Crystal & Symmetry & System & Functional & Remark & Result \\
\hline
low quartz (SiO$_2$) & - & Hf$_{\mathrm{Si}}$–Va$_{\mathrm{Si}}$ complex & HSE06 & a lower state of Hf_Si–v_Si(+1) may be missing; Hf_Si–v_Si can rearrange into a lower defect & binding energy E$_b$ for E$_F$ at the VBM (energy released on pairing) 3.40 eV \\
HfZrO$_4$ & Pc, monoclinic & W$_{\mathrm{Hf}}$–Va$_{\mathrm{Zr}}$ complex, ordered arrangement of the alloy atoms & HSE06 & some electrons of W_Hf–v_Zr(-8) may be the host's own; W_Hf–v_Zr(-8) may not be converged; the host may rearrange around W_Hf–v_Zr(-8); some electrons of W_Hf(-4) may be the host's own; v_Zr can rearrange into a lower defect; a level of W_Hf–v_Zr may be missing & binding energy E$_b$ for (W$_{\mathrm{Hf}}$–Va$_{\mathrm{Zr}}$)$^{8-}$ formed from W$_{\mathrm{Hf}}^{4-}$ + Va$_{\mathrm{Zr}}^{4-}$ (energy released on pairing) -1.40 eV \\
monoclinic HfO$_2$ & P2$_1$/c, monoclinic & Y$_{\mathrm{Hf}}$–F$_{\mathrm{i}}$ complex & PBE0 & the host may rearrange around Y_Hf–F_i(-1); Y_Hf–F_i can rearrange into a lower defect; the host may rearrange around F_i(0); F_i can rearrange into a lower defect & binding energy E$_b$ for (Y$_{\mathrm{Hf}}$–F$_{\mathrm{i}}$)$^{1-}$ formed from Y$_{\mathrm{Hf}}^{1-}$ + F$_{\mathrm{i}}^{0}$ (energy released on pairing) 0.58 eV \\
α-Al$_2$O$_3$ & R$\bar{3}$c, rhombohedral & Ge$_{\mathrm{Al}}$–Ge$_{\mathrm{Al}}$ complex & r2SCAN & some electrons of Ge_Al–Ge_Al(-4) may be the host's own; some electrons of Ge_Al(-3) may be the host's own & binding energy E$_b$ for (Ge$_{\mathrm{Al}}$–Ge$_{\mathrm{Al}}$)$^{4-}$ formed from Ge$_{\mathrm{Al}}^{3-}$ + Ge$_{\mathrm{Al}}^{1-}$ (energy released on pairing) -0.46 eV \\
wurtzite GaN & P63mc & Ge on Ga's site next to interstitial N & HSE06 & - & binding energy E$_b$ for (Ge$_{\mathrm{Ga}}$–N$_{\mathrm{i}}$)$^{2+}$ formed from Ge$_{\mathrm{Ga}}^{1+}$ + N$_{\mathrm{i}}^{1+}$ (energy released on pairing) -0.67 eV; binding energy E$_b$ for (Ge$_{\mathrm{Ga}}$–N$_{\mathrm{i}}$)$^{1+}$ formed from Ge$_{\mathrm{Ga}}^{1+}$ + N$_{\mathrm{i}}^{0}$ (energy released on pairing) 0.17 eV; binding energy E$_b$ for (Ge$_{\mathrm{Ga}}$–N$_{\mathrm{i}}$)$^{0}$ formed from Ge$_{\mathrm{Ga}}^{1+}$ + N$_{\mathrm{i}}^{1-}$ (energy released on pairing) 0.97 eV \\
monoclinic ZrO$_2$ & - & C$_{\mathrm{O}}$–Va$_{\mathrm{O}}$ complex & r2SCAN & C_O–v_O(+8) is lower with its parts further apart; the host may rearrange around C_O–v_O(+8); C_O–v_O(+8) may not be converged; C_O(+6) may not be converged & binding energy E$_b$ for (C$_{\mathrm{O}}$–Va$_{\mathrm{O}}$)$^{8+}$ formed from C$_{\mathrm{O}}^{6+}$ + Va$_{\mathrm{O}}^{2+}$ (energy released on pairing) -2.27 eV \\
sphalerite ZnTe & - & Cl$_{\mathrm{Te}}$–P$_{\mathrm{Te}}$ complex & HSE06 & the host may rearrange around Cl_Te–P_Te(-2); the host may rearrange around Cl_Te(-1) & binding energy E$_b$ for E$_F$ at the CBM (energy released on pairing) -0.12 eV \\
cubic Y$_2$O$_3$ & - & Ca$_{\mathrm{Y}}$–Ca$_{\mathrm{Y}}$ complex & HSE06 & the host may rearrange around Ca_Y–Ca_Y(+1); the host may rearrange around Ca_Y(+1) & binding energy E$_b$ for Fermi level at the host's own trapped hole's level (energy released on pairing) 0.45 eV \\
4H-SiC & - & As$_{\mathrm{Si}}$–O$_{\mathrm{i}}$ complex & r2SCAN & - & binding energy E$_b$ for (As$_{\mathrm{Si}}$–O$_{\mathrm{i}}$)$^{1+}$ formed from As$_{\mathrm{Si}}^{1+}$ + O$_{\mathrm{i}}^{0}$ (energy released on pairing) 0.07 eV; binding energy E$_b$ for (As$_{\mathrm{Si}}$–O$_{\mathrm{i}}$)$^{1-}$ formed from As$_{\mathrm{Si}}^{1+}$ + O$_{\mathrm{i}}^{2-}$ (energy released on pairing) 0.72 eV \\